Compound & System & Functional & Remark & Relaxation volume (charge +1, Fermi level at the valence band top) [Å³] & Relaxation volume (charge +1, Fermi level at the conduction band bottom) [Å³] \\
\hline
monoclinic Ga2O3 & Cl_O-Be_Ga pair, minimum-energy configuration at every charge state & DFT-HSE06 & not checked against measurements & 3.3 & 10.7 \\